crystal & space group & theory & electron effective mass for density of states calculations [m_0] & effective DOS N$_{c}$ (T = 300 K) [per cm³] & energy difference between the first and second conduction bands [eV] & hole effective mass [m_0] & hole DOS mass m$_{dh}$ [m_0] & N$_{v}$ at 300 K [per cm³] \\
\hline
Hf2ON2 & P1 & r2SCAN meta-GGA & 0.66 & 1.3e+19 & 0.67 & 2.8 & 5.3 & 3.1e+20 \\
Sr$_{2}$CaMoN$_{4}$ (strontium calcium molybdenum nitride) & Pmn2$_{1}$, no. 31 & r2SCAN meta-GGA & 3.5 & 1.6e+20 & 0.10 & 2.0 & 2.0 & 6.9e+19 \\